β-Ga2O3(010) fluorinated with 2.9 terminal F and 8.7 bridging F per nm², surface Ga atom (bonded to 2 O and 2 F, and to Cl of the adsorbate; 1.2 Å below the adsorbate-free surface's top heavy atom; one of 2 alike) beside reacted SiMe3Cl (split into C3H9Si (on F) and Cl (on Ga)), coverage 0.73 per nm² by r2SCAN ΔSCF on r2SCAN+rVV10 geometries (remark: its lab check passed, but had no case like this; the surface is metastable, as it has a lower form; its calibration, in a metal, may not carry over; other products may be lower) -> core-level Ga 2p3/2 binding energy (from the vacuum level of the adsorbate-free surface, calibrated to one measured line) 1125.49 eV
clean (10-10)-oriented GaN surface, surface Ga atom (bonded to 3 N, and to F of the adsorbate; 0.1 Å below the adsorbate-free surface's top heavy atom; Ga-N 1.89 to 1.99 Å, Ga-adsorbate F 1.92 Å) beside intact adsorbed WF6, coverage 1.01 per nm² by PBEsol ΔSCF on r2SCAN+rVV10 geometries (remark: its lab check passed, but had no case like this; partly dissociated, with a bond stretched by over 18%; its calibration, in a metal, may not carry over) -> core-level Ga 2p3/2 binding energy (from the vacuum level of the adsorbate-free surface, calibrated to one measured line) 1122.58 eV